First-principles data

crystal, symmetry, case, functional, calculated energy gap [eV]
YTeBr, Pmmn, "+2% biaxial strain in the (001) plane, other dimensions held", HSE06+D3, 2.22
Cu2CdSiSe2Te2, C2, -, HSE06, 1.36
Lu3HfPd4, Cm, -, WC, 0.00
Ca4As2BrI, R-3m, +1.5% shear strain between [11-20] and [1-100], LDA, 1.33
Ag8CuNi, Cmmm, +3% biaxial strain in the (001) plane, HISS, 0.00
GaGe2SbSe5, P3m1, on the lattice of ScGe2SbSe5, LDA, 0.00
Y6MoO12, R-3, +1.5% shear strain between [11-20] and [1-100], HSE06, 3.64
LaRhGa3, I4mm, -, r2SCAN+rVV10+SOC, 0.00